Computed values

- Ag2GeSTe2 (Cmc21): HSE06 strong-absorption onset (α = 10 μm⁻¹) 1.365 eV, 589 nm reflectivity 30.41 %, index of refraction at 589 nm 3.074, 589 nm extinction coefficient 1.036, index of refraction at 193 nm 1.853, 193 nm extinction coefficient 1.851
- V2WFe2 (R-3m): r2SCAN+SOC (remark: doubtful) density of electronic states g(E) within roughly 0.2 eV on either side of the Fermi level 0.490 states/eV per atom, largest local magnetic moment (spin contribution) 2.488 μ_B, maximum absolute local orbital moment 0.056 μ_B
- HgPbS (P3m1): r2SCAN+rVV10 strong-absorption onset (α = 10 μm⁻¹) 1.473 eV, 589 nm reflectivity 45.57 %, index of refraction at 589 nm 4.547, 589 nm extinction coefficient 1.627, index of refraction at 193 nm 0.878, 193 nm extinction coefficient 1.840
- RhCo2Pt2Al5 (P4/mmm): r²SCAN V/N 13.0 A^3/atom
- NaRhS2 (R3m): BEEF-vdW V/N 18.4 A^3/atom
- Mg2Nb2O7 (C2/m): MACE-MPA-0 (machine-learned potential) V/N 14.0 A^3/atom
- CsNaPdSi2 (P-6m2): HSE06 theoretical lowest direct bandgap 1.083 eV, hole eff. mass (directional harmonic avg.) 0.461 m_0
- Sr5PbS6 (P-31m): r²SCAN hole eff. mass (directional harmonic avg.) 0.644 m_0, Voigt–Reuss–Hill shear modulus 30.56 GPa, Young's modulus (Voigt–Reuss–Hill average) 76.63 GPa, elastic stiffness coefficient c11 86.81 GPa, elastic stiffness coefficient c12 36.53 GPa